DFT results

Within PBE, MnBO₃ (space group R3̄c, #167) is found to have a density of states within about 0.2 eV of the Fermi level of 0.244 states/eV per atom, a spin polarisation near the Fermi level of 100 % and a largest spin moment on one atom of 3.772 μB.
Within PBEsol, tetragonal Be₁₂Ti is found to have a density of states within about 0.4 eV of the Fermi level of 0.221 states/eV per atom.
Within PBEsol, Ba₃Sn₂TiO₉ (space group P4/mmm, #123) (+0.8% biaxial strain in the (100) plane) is found to have a calculated band gap of 1.4 eV.
Cd₂Hg₃Se₃Te₂ (space group R3m, #160) was studied in MACE-MPA-0 (machine-learned potential) (remark: without LO-TO splitting), where its top optical phonon equals 164 cm⁻¹.
MgCl₂ (magnesium chloride) (space group Fm3̄m, #225) was studied in LDA (remark: doubtful: it includes the strain energy of another functional's geometry), where its energy relative to the octahedral (1T) structure equals 288.2 meV/atom.
Sr₂RuTaO₆ (space group P4/mmm, #123) was studied in PBE, where its density equals 7.045 g/cm³, its mean distance to the nearest neighbour equals 2.134 Å, its lattice constant a equals 4.033 Å, its lattice constant c equals 8.016 Å and its mean distance from the Ta site to its 6 nearest neighbours equals 1.998 Å.
Within SCAN, a two-dimensional (2D) nanosheet of HfZrS₄ is found to have an electron affinity of 5.2 eV.
CrNbN₂ (space group P4/mmm, #123) (spins ferromagnetic) was studied in LDA, where its density of states within about 0.4 eV of the Fermi level equals 0.513 states/eV per atom, its spin polarisation near the Fermi level equals 5.98 % and its largest spin moment on one atom equals 2.059 μB.
MnRh (space group Pm-3m) (+2% biaxial strain in the (001) plane, other dimensions held) was studied in MACE-MPA-0 (machine-learned potential), where its energy relative to the unstrained cell equals 14.04 meV/atom and its mean in-plane stress, positive in tension equals 7.560 GPa.
Within HSE06@PBE, PbHg4S5 (space group Imm2) (-1% biaxial strain in the (100) plane) is found to have a calculated band gap of 1.2 eV.
Within PBE, Er2V12GaGe11 (space group P-6m2) is found to have a volume of 16 Å³ per atom.
Within LDA, SnPb₂CGe₂ (space group P3m1, #156) (remark: doubtful: it includes the strain energy of another functional's geometry) is found to have an energy of formation of 0.8 eV per atom.
Within PET-OMAD-S (machine-learned potential), In3AsSb2 (space group Imm2) is found to have a lowest optical phonon at the zone centre (negative if imaginary) of 43.08 cm⁻¹.
orthorhombic lanthanum indate (space group Pnma, #62) (-0.75% uniaxial strain along [010]) was studied in PBE, where its longest distance from O to its first shell of neighbours equals 2.498 Å and its mean transverse strain equals 0.233 %.
Within PBEsol, YAlN₂ (space group P3m1, #156) (-1.6% biaxial strain in the (0001) plane) is found to have an energy relative to the unstrained cell of 4.209 meV/atom and a mean in-plane stress, positive in tension of -2.908 GPa.
Within SevenNet-0+D3(BJ) (machine-learned potential), InAsO₄ (indium arsenate) (space group P3₁21, #152) is found to have an elastic constant C44 of 8.39 GPa, a Poisson's ratio (Hill average) of 0.337, a longitudinal speed of sound in a polycrystal of 2.666 km/s, a transverse speed of sound in a polycrystal of 1.323 km/s and an elastic Debye temperature of 179.2 K.